DFT results

When Ga4NbO8 (C2/m, no. 12) is calculated with derived from Berry phases for the Born charges (r²SCAN), the largest principal value of Z*(Nb) is 6.23 e.